DFT results

monoclinic Y₂(CN₂)₃ in C2/m / Boltzmann equation in the hybrid HSE06 / share of the lattice thermal conductivity that is tunnelling between modes at 300 K by the Boltzmann equation in HSE06: 3.42 % / ratio of the best direction's lattice thermal conductivity to the worst's at 300 K by the Boltzmann equation in HSE06: 1.99 / lattice thermal conductivity in its worst direction at 300 K by the Boltzmann equation in HSE06: 6.26 W/(m K) / mean width of the phonons, as a share of their frequency, in HSE06 at 300 K: 1.5 % / mean lattice thermal conductivity in HSE06 at 300 K: 8.62 W/(m K)
hexagonal KGa₃Al₂SnP₆ in P6₃mc / Boltzmann equation in the hybrid HSE06 / share of the lattice thermal conductivity that is tunnelling between modes at 300 K by the Boltzmann equation in HSE06: 0.81 % / mean width of the phonons, as a share of their frequency, in HSE06 at 300 K: 0.6 % / mean lattice thermal conductivity at 300 K by the Boltzmann equation in HSE06: 11.98 W/(m K)
hexagonal CuAlO₂ in P6₃/mmc / Boltzmann equation in the hybrid HSE06 / share of the lattice thermal conductivity that is tunnelling between modes at 300 K by the Boltzmann equation in HSE06: 4.57 % / ratio of the best direction's lattice thermal conductivity to the worst's at 300 K by the Boltzmann equation in HSE06: 1.54 / lattice thermal conductivity in its worst direction at 300 K by the Boltzmann equation in HSE06: 49.60 W/(m K) / mean width of the phonons, as a share of their frequency, at 300 K by the Boltzmann equation in HSE06: 0.98 % / mean lattice thermal conductivity at 300 K by the Boltzmann equation in HSE06: 58.59 W/(m K) / mean lattice thermal conductivity in HSE06 at 300 K in grains of 20 nm: 16.9 W/(m K) [measured: CuAlO2 (delafossite, R-3m): thermal conductivity = 3.5 W/(m K) (298 K)]
monoclinic Co₃(C₂O₄)(SeO₃)₂ in C2/m / Boltzmann equation in the hybrid HSE06 / share of the lattice thermal conductivity that is tunnelling between modes at 300 K by the Boltzmann equation in HSE06: 11.16 % / mean width of the phonons, as a share of their frequency, at 300 K by the Boltzmann equation in HSE06: 3.69 %
Ga3AlP4 in I-42m / Boltzmann equation in the hybrid HSE06 / share of the lattice thermal conductivity that is tunnelling between modes at 300 K by the Boltzmann equation in HSE06: 0.19 % / ratio of the best direction's lattice thermal conductivity to the worst's at 300 K by the Boltzmann equation in HSE06: 1.01 / lattice thermal conductivity in its worst direction at 300 K by the Boltzmann equation in HSE06: 57.99 W/(m K) / mean width of the phonons, as a share of their frequency, in HSE06 at 300 K: 0.6 % / mean lattice thermal conductivity in HSE06 at 300 K: 58.25 W/(m K)
triclinic BaW₆Br₃Cl₁₁ in P1 / Boltzmann equation in the hybrid HSE06 / share of the lattice thermal conductivity that is tunnelling between modes at 300 K by the Boltzmann equation in HSE06: 39.48 % / ratio of the best direction's lattice thermal conductivity to the worst's at 300 K by the Boltzmann equation in HSE06: 1.14 / lattice thermal conductivity in its worst direction at 300 K by the Boltzmann equation in HSE06: 0.26 W/(m K) / mean width of the phonons, as a share of their frequency, at 300 K by the Boltzmann equation in HSE06: 3.76 % / mean lattice thermal conductivity in HSE06 at 300 K: 0.29 W/(m K)
Cu3Nb2O8 in P-1 / Boltzmann equation in the hybrid HSE06 / share of the lattice thermal conductivity that is tunnelling between modes at 300 K by the Boltzmann equation in HSE06: 7.00 % / mean width of the phonons, as a share of their frequency, at 300 K by the Boltzmann equation in HSE06: 2.40 %
orthorhombic HfSnO₄ in P2₁2₁2 / Boltzmann equation in the hybrid HSE06 / share of the lattice thermal conductivity that is tunnelling between modes at 300 K by the Boltzmann equation in HSE06: 1.95 % / ratio of the best direction's lattice thermal conductivity to the worst's at 300 K by the Boltzmann equation in HSE06: 1.62 / lattice thermal conductivity in HSE06 at 300 K in the worst direction: 9.90 W/(m K) / mean width of the phonons, as a share of their frequency, at 300 K by the Boltzmann equation in HSE06: 1.12 % / mean lattice thermal conductivity at 300 K by the Boltzmann equation in HSE06: 13.77 W/(m K)
orthorhombic ZnAlON in Pna2₁ / Boltzmann equation in the hybrid HSE06 / share of the lattice thermal conductivity that is tunnelling between modes at 300 K by the Boltzmann equation in HSE06: 1.52 % / ratio of the best direction's lattice thermal conductivity to the worst's at 300 K by the Boltzmann equation in HSE06: 1.29 / lattice thermal conductivity in its worst direction at 300 K by the Boltzmann equation in HSE06: 15.17 W/(m K) / mean width of the phonons, as a share of their frequency, at 300 K by the Boltzmann equation in HSE06: 1.32 % / mean lattice thermal conductivity at 300 K by the Boltzmann equation in HSE06: 16.67 W/(m K) / mean lattice thermal conductivity in HSE06 at 300 K in grains of 20 nm: 3.3 W/(m K)
ruarsite (RuAsS) in P21/c / Boltzmann equation in the hybrid HSE06 / share of the lattice thermal conductivity that is tunnelling between modes at 300 K by the Boltzmann equation in HSE06: 0.29 % / ratio of the best direction's lattice thermal conductivity to the worst's at 300 K by the Boltzmann equation in HSE06: 1.24 / lattice thermal conductivity in its worst direction at 300 K by the Boltzmann equation in HSE06: 39.03 W/(m K) / mean width of the phonons, as a share of their frequency, at 300 K by the Boltzmann equation in HSE06: 0.24 % / mean lattice thermal conductivity in HSE06 at 300 K: 43.0 W/(m K)
stannite Cu₂HgGeS₄ / Boltzmann equation in the hybrid HSE06 / share of the lattice thermal conductivity that is tunnelling between modes at 300 K by the Boltzmann equation in HSE06: 6.00 % / ratio of the best direction's lattice thermal conductivity to the worst's at 300 K by the Boltzmann equation in HSE06: 1.58 / lattice thermal conductivity in its worst direction at 300 K by the Boltzmann equation in HSE06: 1.50 W/(m K) / mean width of the phonons, as a share of their frequency, at 300 K by the Boltzmann equation in HSE06: 3.60 % / mean lattice thermal conductivity in HSE06 at 300 K: 2.1 W/(m K)
monoclinic FePO₄ / Boltzmann equation in the hybrid HSE06 / share of the lattice thermal conductivity that is tunnelling between modes at 300 K by the Boltzmann equation in HSE06: 22.52 % / mean width of the phonons, as a share of their frequency, at 300 K by the Boltzmann equation in HSE06: 4.13 %
orthorhombic CaTi₂O₅ in Pmmn / Boltzmann equation in the hybrid HSE06 / share of the lattice thermal conductivity that is tunnelling between modes at 300 K by the Boltzmann equation in HSE06: 8.69 % / ratio of the best direction's lattice thermal conductivity to the worst's at 300 K by the Boltzmann equation in HSE06: 2.09 / lattice thermal conductivity in its worst direction at 300 K by the Boltzmann equation in HSE06: 3.46 W/(m K) / mean width of the phonons, as a share of their frequency, in HSE06 at 300 K: 2.1 % / mean lattice thermal conductivity in HSE06 at 300 K: 5.02 W/(m K)
rhombohedral SrAlGeO₃(BO₃) in R3̄ / Boltzmann equation in the hybrid HSE06 / share of the lattice thermal conductivity that is tunnelling between modes at 300 K by the Boltzmann equation in HSE06: 4.27 % / ratio of the lattice thermal conductivity in HSE06 at 300 K in the best direction to that in the worst: 3.2 / lattice thermal conductivity in HSE06 at 300 K in the worst direction: 3.60 W/(m K) / mean width of the phonons, as a share of their frequency, in HSE06 at 300 K: 1.3 % / mean lattice thermal conductivity at 300 K by the Boltzmann equation in HSE06: 8.85 W/(m K)
ZrSn2O6 in Pca21 / Boltzmann equation in the hybrid HSE06 / share of the lattice thermal conductivity that is tunnelling between modes at 300 K by the Boltzmann equation in HSE06: 6.00 % / ratio of the best direction's lattice thermal conductivity to the worst's at 300 K by the Boltzmann equation in HSE06: 1.27 / lattice thermal conductivity in its worst direction at 300 K by the Boltzmann equation in HSE06: 11.15 W/(m K) / mean width of the phonons, as a share of their frequency, at 300 K by the Boltzmann equation in HSE06: 1.10 % / mean lattice thermal conductivity in HSE06 at 300 K: 12.5 W/(m K)
zinc-blende GaP in F-43m / Boltzmann equation in the hybrid HSE06 / share of the lattice thermal conductivity that is tunnelling between modes at 300 K by the Boltzmann equation in HSE06: 0.00 % / ratio of the best direction's lattice thermal conductivity to the worst's at 300 K by the Boltzmann equation in HSE06: 1.00 / lattice thermal conductivity in its worst direction at 300 K by the Boltzmann equation in HSE06: 106.38 W/(m K) / mean width of the phonons, as a share of their frequency, at 300 K by the Boltzmann equation in HSE06: 0.60 % / mean lattice thermal conductivity in HSE06 at 300 K: 106.0 W/(m K) [measured: thermal conductivity = 77 W/(m K) (zincblende, 298 K)]
triclinic GeV₂O₆ in P1̄ / Boltzmann equation in the hybrid HSE06 / share of the lattice thermal conductivity that is tunnelling between modes at 300 K by the Boltzmann equation in HSE06: 3.70 % / mean width of the phonons, as a share of their frequency, at 300 K by the Boltzmann equation in HSE06: 2.02 %
ilmenite-type ZnSnO3 in R-3 / Boltzmann equation in the hybrid HSE06 / share of the lattice thermal conductivity that is tunnelling between modes at 300 K by the Boltzmann equation in HSE06: 5.54 % / ratio of the best direction's lattice thermal conductivity to the worst's at 300 K by the Boltzmann equation in HSE06: 1.43 / lattice thermal conductivity in HSE06 at 300 K in the worst direction: 5.10 W/(m K) / mean width of the phonons, as a share of their frequency, at 300 K by the Boltzmann equation in HSE06: 2.41 % / mean lattice thermal conductivity at 300 K by the Boltzmann equation in HSE06: 6.52 W/(m K)
orthorhombic InGa₃As₄ in Pmn2₁ / Boltzmann equation in the hybrid HSE06 / share of the lattice thermal conductivity that is tunnelling between modes at 300 K by the Boltzmann equation in HSE06: 0.72 % / ratio of the best direction's lattice thermal conductivity to the worst's at 300 K by the Boltzmann equation in HSE06: 1.05 / lattice thermal conductivity in its worst direction at 300 K by the Boltzmann equation in HSE06: 19.22 W/(m K) / mean width of the phonons, as a share of their frequency, at 300 K by the Boltzmann equation in HSE06: 0.61 % / mean lattice thermal conductivity in HSE06 at 300 K: 19.8 W/(m K)
hexagonal CuRhO₂ in P6₃/mmc / Boltzmann equation in the hybrid HSE06 / share of the lattice thermal conductivity that is tunnelling between modes at 300 K by the Boltzmann equation in HSE06: 1.29 % / ratio of the best direction's lattice thermal conductivity to the worst's at 300 K by the Boltzmann equation in HSE06: 1.22 / lattice thermal conductivity in its worst direction at 300 K by the Boltzmann equation in HSE06: 90.00 W/(m K) / mean width of the phonons, as a share of their frequency, at 300 K by the Boltzmann equation in HSE06: 0.37 % / mean lattice thermal conductivity in HSE06 at 300 K: 103.4 W/(m K)
rhombohedral La₃MoO₆ in R3̄ / Boltzmann equation in the hybrid HSE06 / share of the lattice thermal conductivity that is tunnelling between modes at 300 K by the Boltzmann equation in HSE06: 5.65 % / mean width of the phonons, as a share of their frequency, in HSE06 at 300 K: 2.1 %
Sm2B4O9 in P-1 / Boltzmann equation in the hybrid HSE06 / share of the lattice thermal conductivity that is tunnelling between modes at 300 K by the Boltzmann equation in HSE06: 7.74 % / ratio of the best direction's lattice thermal conductivity to the worst's at 300 K by the Boltzmann equation in HSE06: 1.53 / lattice thermal conductivity in its worst direction at 300 K by the Boltzmann equation in HSE06: 3.51 W/(m K) / mean width of the phonons, as a share of their frequency, at 300 K by the Boltzmann equation in HSE06: 1.46 % / mean lattice thermal conductivity in HSE06 at 300 K: 4.56 W/(m K)
tetragonal MgNi₃O₄ in P4/mmm / Boltzmann equation in the hybrid HSE06 / share of the lattice thermal conductivity that is tunnelling between modes at 300 K by the Boltzmann equation in HSE06: 1.28 % / mean width of the phonons, as a share of their frequency, at 300 K by the Boltzmann equation in HSE06: 1.34 %
monoclinic MnRh₂O₄ in P2/m / Boltzmann equation in the hybrid HSE06 / share of the lattice thermal conductivity that is tunnelling between modes at 300 K by the Boltzmann equation in HSE06: 2.89 % / mean width of the phonons, as a share of their frequency, at 300 K by the Boltzmann equation in HSE06: 2.05 %
orthorhombic CaV₂O₅ in Pmmn / Boltzmann equation in the hybrid HSE06 / share of the lattice thermal conductivity that is tunnelling between modes at 300 K by the Boltzmann equation in HSE06: 5.74 % / mean width of the phonons, as a share of their frequency, at 300 K by the Boltzmann equation in HSE06: 1.84 %
monoclinic Pd₂Ga₂O₇ in P2/m / Boltzmann equation in the hybrid HSE06 / share of the lattice thermal conductivity that is tunnelling between modes at 300 K by the Boltzmann equation in HSE06: 6.28 % / ratio of the lattice thermal conductivity in HSE06 at 300 K in the best direction to that in the worst: 3.8 / lattice thermal conductivity in HSE06 at 300 K in the worst direction: 4.50 W/(m K) / mean width of the phonons, as a share of their frequency, in HSE06 at 300 K: 1.6 % / mean lattice thermal conductivity at 300 K by the Boltzmann equation in HSE06: 9.37 W/(m K)
orthorhombic La₂ZnO₄ in Pnma / Boltzmann equation in the hybrid HSE06 / share of the lattice thermal conductivity that is tunnelling between modes at 300 K by the Boltzmann equation in HSE06: 11.52 % / ratio of the best direction's lattice thermal conductivity to the worst's at 300 K by the Boltzmann equation in HSE06: 1.67 / lattice thermal conductivity in HSE06 at 300 K in the worst direction: 2.60 W/(m K) / mean width of the phonons, as a share of their frequency, at 300 K by the Boltzmann equation in HSE06: 3.77 % / mean lattice thermal conductivity at 300 K by the Boltzmann equation in HSE06: 3.51 W/(m K)
orthorhombic VO in Cmcm / Boltzmann equation in the hybrid HSE06 / share of the lattice thermal conductivity that is tunnelling between modes at 300 K by the Boltzmann equation in HSE06: 1.00 % / mean width of the phonons, as a share of their frequency, at 300 K by the Boltzmann equation in HSE06: 0.70 %